Within PBEsol, ZrMoGa$_{3}$ (#7) is found to have a net magnetization of 0.0 μB per atom.
NaCdBi (#216) was studied in r²SCAN+rVV10, where its ρ$_{calc}$ equals 6.50 g/cm³, its formation energy with respect to competing phases equals 47 meV atom⁻¹, its cohesive energy equals 1.96 eV/atom and its density of states at the Fermi level equals 0.01 per eV per atom.
RbPbCl3 (P63/mmc) was studied in r²SCAN+rVV10, where its volume equals 37 Å^3/atom.
Er8Lu4C9 (I-42d) (no spin) was studied in r2SCAN (remark: 4f levels left out), where its theoretical VBM–CBM gap equals 0.8 eV.
Fe2AuAs (P21/m) was studied in r²SCAN+rVV10, where its volume equals 15 Å^3/atom.
Within derived from the RPA on a second structure type (on r²SCAN's orbitals), ZrNH (#216) (type: ZrBeSi) is found to have an abs(ΔE$_{RPA}$) vs. the ZrBeSi-type phase of 14 meV atom⁻¹.
The (111) surface of Zr2TiO6 (C2/c) was studied in r2SCAN, where its ionization energy equals 7.5 eV.
Within r²SCAN+rVV10, SnN$_{2}$O$_{6}$ (#11) is found to have a volume of 14 Å^3/atom.
Ba$_{2}$Tc$_{2}$O$_{3}$(PO$_{4}$)$_{2}$ (#166) was studied in HSE06, where its theoretical E$_{g}$^dir equals 3.07 eV, its ρ$_{calc}$ equals 4.58 g/cm³ and its formation energy with respect to competing phases equals 140 meV atom⁻¹.
Na$_{2}$FeOsO$_{6}$ (#14) was studied in r²SCAN+U, where its formation energy per atom equals -1.6 eV/atom.
MgAl2O4 spinel (Fd-3m) was studied in HSE06, where its theoretical VBM–CBM gap equals 7.2 eV.
Within r2SCAN, Lu2Co15Ru2 (Cm) is found to have a bulk modulus of 174 GPa.
The (10$\bar{1}$0) surface plane of Fe$_{8}$Al (#148) was studied in r2SCAN, where its surface energy equals 2.4 J/m^2.
Within r²SCAN+rVV10, PtVSbS6 (P-1) is found to have a formation energy per atom of -0.6 eV/atom.
Within r2SCAN, Ca$_{3}$Ga$_{3}$As$_{4}$ (#11) is found to have a volume of 23 Å^3/atom.
Sb (Cmce) was studied in r²SCAN+D4, where its ρ$_{calc}$ equals 6.25 g/cm³, its formation energy with respect to competing phases equals 40 meV atom⁻¹ and its density of states at the Fermi level equals 0.07 per eV per atom. Experiment gives Sb (grey, R-3m) a density of 6.69 g/cm³.
Nb$_{2}$V$_{4}$InSn (#38) was studied in r2SCAN, where its max. atomic moment equals 1.82 μ_B, its magnetisation μ$_{0M}$ equals 0.00 T, its magnitude of the spin polarisation P at the Fermi energy equals 0.00 % and its FM stabilisation energy against the most favourable competing order equals -148 meV per magnetic atom.
Within r²SCAN+rVV10, Sn$_{2}$(PO$_{4}$)F (#14) is found to have a ρ$_{calc}$ of 4.83 g/cm³, a formation energy with respect to competing phases of -6 meV atom⁻¹ and a cohesive energy of 4.96 eV/atom.
LuFe$_{4}$Si$_{2}$ (#65) was studied in r2SCAN, where its net magnetization equals 1.3 μB per atom.
Mg$_{2}$ZnP$_{2}$ (#156) was studied in r2SCAN, where its ρ$_{calc}$ equals 3.21 g/cm³, its formation energy with respect to competing phases equals 14 meV atom⁻¹ and its cohesive energy equals 2.98 eV/atom.
Within r²SCAN+rVV10, Mg$_{3}$NiSb (#176) is found to have a ρ$_{calc}$ of 4.03 g/cm³, a formation energy with respect to competing phases of 115 meV atom⁻¹, a cohesive energy of 2.82 eV/atom and a density of states at the Fermi level of 0.38 per eV per atom.
Within r²SCAN+U, La$_{13}$Ti$_{10}$OsO$_{42}$ (#146) is found to have a G-modulus of 80 GPa and an E of 207 GPa.
Fe$_{2}$MoO$_{4}$ (#12) was studied in r²SCAN+U, where its E(trial's own order) − E(lowest order found, collinear or not) equals 3.4 meV per magnetic atom, its energy gain of noncollinear order at fixed geometry equals 2.7 meV per magnetic atom, its angle between moments on the nearest non-collinearly aligned neighbours equals 136 °, its noncollinear (NCL) energy gain ΔE vs. the lowest collinear (CL) state equals 3.4 meV per magnetic atom, its energy lowering from the most stable planar or collinear to a non-coplanar spin structure equals 0.0 meV per magnetic atom and its energy gain of the most stable spin configuration, collinear or otherwise, over ferromagnetic alignment equals 209 meV per magnetic atom.
Within r²SCAN+U, CaMnO(SeO$_{3}$) (#14) is found to have a max. atomic moment of 4.01 μ_B, a magnetisation μ$_{0M}$ of 0.00 T and a FM stabilisation energy against the most favourable competing order of -62 meV per magnetic atom.
Within r²SCAN+U, LiCuZnCrO$_{4}$ (#10) is found to have a stabilisation energy of spiral magnetic order with respect to the lowest-energy collinear order of 0.3 meV per magnetic atom.
PdTe$_{4}$ (#123) was studied in r²SCAN+rVV10, where its net magnetization equals 0.0 μB per atom.
Li2O (P-62m) was studied in r2SCAN, where its formation energy per atom equals -1.9 eV/atom. Measurements on Li2O (cubic, Fm-3m) find a formation enthalpy of -597.9 kJ/mol (298.15 K).
Pb$_{2}$TiO$_{5}$ (#41) was studied in r²SCAN+rVV10, where its ρ$_{calc}$ equals 8.33 g/cm³, its formation energy with respect to competing phases equals 75 meV atom⁻¹ and its cohesive energy equals 5.11 eV/atom.
Co7Si (Fmm2) was studied in r2SCAN, where its net magnetization equals 1.4 μB per atom.
La$_{2}$V$_{5}$Sb$_{3}$ (#38) was studied in r²SCAN+rVV10 (remark: the magnetic order is undecided), where its max. atomic moment equals 1.89 μ_B, its magnetisation μ$_{0M}$ equals 0.01 T and its magnitude of the spin polarisation P at the Fermi energy equals 1 %.
Within G0W0 from r²SCAN, before the exciton, Zn$_{7}$Be$_{5}$Si$_{6}$O$_{24}$ (#1) is found to have a theoretical QP gap E$_{g}$ (G₀W₀, no e–h interaction) of 7.07 eV.
Fe$_{2}$Rh$_{3}$BeAl$_{4}$ (#123) was studied in r2SCAN, where its ρ$_{calc}$ equals 7.23 g/cm³, its formation energy with respect to competing phases equals 65 meV atom⁻¹, its cohesive energy equals 5.11 eV/atom and its density of states at the Fermi level equals 0.32 per eV per atom.